Compound	System	Theory	Remark	Result
densified SiO2 glass	one HF molecule, transition-state structure in the ring of 10 Si and 10 O forming one cell's limiting constriction, whose centre lies 1.9 Å from the nearest atom of the undistorted network, shortest contact 1.55 Å from guest H to host O	r2SCAN+rVV10	the glass is a bond-switching model; a lower path may be missing	guest harm. vib. freq. (highest, glass fixed) 3300 1/cm; harmonic vibrational frequency of the guest's 2nd highest mode with the glass atoms frozen 970 1/cm; guest harm. vib. freq. (3rd highest, glass fixed) 720 1/cm; harmonic vibrational frequency of the guest's 4th highest mode with the glass atoms frozen 330 1/cm; harmonic vibrational frequency of the guest's 5th highest mode with the glass atoms frozen 250 1/cm
organosilicate glass (SiCOH) with CH3/Si = 2/3 (Si27C18O45H54 model)	one Xe atom, saddle point at a single cell's diffusion bottleneck, whose center is 2.39 Å from the closest atom of the guest-free glass, closest contact d(Xe–H) = 2.91 Å	r2SCAN+rVV10	the glass is a bond-switching model	guest harm. vib. freq. (highest, glass fixed) 90 1/cm; harmonic vibrational frequency of the guest's 2nd highest mode with the glass atoms frozen 70 1/cm
amorphous SiOCN with 11% H (modelled as Si40O40N18C10H14)	one Xe atom, at one cell's bottleneck, in a ring of 7 Si, 2 N and 5 O atoms, centred 1.79 Å from the nearest atom of the undisturbed glass, closest contact Xe to O 2.66 Å, at the transition state	r2SCAN+rVV10	the glass is a bond-switching model	guest harm. vib. freq. (highest, glass fixed) 190 1/cm; harmonic vibrational frequency of the guest's 2nd highest mode with the glass atoms frozen 130 1/cm
glassy ZrO2	one H2 molecule, transition-state structure in the ring of 4 Zr and 4 O forming one cell's limiting constriction, whose centre lies 1.55 Å from the nearest atom of the undistorted network, shortest contact 1.33 Å from guest H to host O	r2SCAN+rVV10	a learned potential made the glass; for the intact gas, which may also react with the glass	guest harm. vib. freq. (highest, glass fixed) 2960 1/cm; harmonic vibrational frequency of the guest's 2nd highest mode with the glass atoms frozen 1310 1/cm; guest harm. vib. freq. (3rd highest, glass fixed) 1070 1/cm; harmonic vibrational frequency of the guest's 4th highest mode with the glass atoms frozen 950 1/cm; harmonic vibrational frequency of the guest's 5th highest mode with the glass atoms frozen 680 1/cm
amorphous La2O3	one H2O molecule, at one cell's lowest site, centred 2.51 Å from the nearest atom of the undisturbed glass, closest contact H to O 1.54 Å, at rest	r2SCAN+rVV10	a learned potential made the glass; for the intact gas, which may also react with the glass	guest harm. vib. freq. (highest, glass fixed) 2590 1/cm; harmonic vibrational frequency of the guest's 2nd highest mode with the glass atoms frozen 2370 1/cm; guest harm. vib. freq. (3rd highest, glass fixed) 1660 1/cm; harmonic vibrational frequency of the guest's 4th highest mode with the glass atoms frozen 1240 1/cm; harmonic vibrational frequency of the guest's 5th highest mode with the glass atoms frozen 1090 1/cm; harmonic vibrational frequency of the guest's 6th highest mode with the glass atoms frozen 880 1/cm
amorphous SiO2 with one OH group per six Si atoms (Si36O75H6 model)	one H2O molecule, saddle point at a single cell's diffusion bottleneck, whose center is 2.34 Å from the closest atom of the guest-free glass, closest contact d(H–O) = 2.34 Å	r2SCAN+rVV10	the glass is a bond-switching model; a lower path may be missing	harmonic vibrational frequency of the guest's 7th highest mode with the glass atoms frozen 210 1/cm; harmonic vibrational frequency of the guest's 8th highest mode with the glass atoms frozen 160 1/cm
hydrogenated amorphous silicon carbonitride (a-SiCN:H, 21 at.% H, Si46N32C26H28 cell)	one H2O molecule, bottleneck in one glass cell, saddle-point geometry, ring composition 9 Si + 4 C + 5 N, center-to-nearest-atom distance 1.68 Å in the unperturbed host, shortest contact r(H···N) = 1.52 Å	r2SCAN+rVV10	the glass is a bond-switching model; for the intact gas, which may also react with the glass	harmonic vibrational frequency of the guest's 7th highest mode with the glass atoms frozen 230 1/cm; harmonic vibrational frequency of the guest's 8th highest mode with the glass atoms frozen 170 1/cm
hydrogenated amorphous silicon carbonitride (SiCN:H) with 39% H (modelled as Si36N22C28H54)	one H2O molecule, at one cell's lowest site, centred 2.08 Å from the nearest atom of the undisturbed glass, closest contact H to H 1.69 Å, at rest	r2SCAN+rVV10	the glass is a bond-switching model; for the intact gas, which may also react with the glass	guest harm. vib. freq. (highest, glass fixed) 3820 1/cm; harmonic vibrational frequency of the guest's 2nd highest mode with the glass atoms frozen 3650 1/cm; guest harm. vib. freq. (3rd highest, glass fixed) 1600 1/cm; harmonic vibrational frequency of the guest's 4th highest mode with the glass atoms frozen 400 1/cm; harmonic vibrational frequency of the guest's 5th highest mode with the glass atoms frozen 290 1/cm; harmonic vibrational frequency of the guest's 6th highest mode with the glass atoms frozen 190 1/cm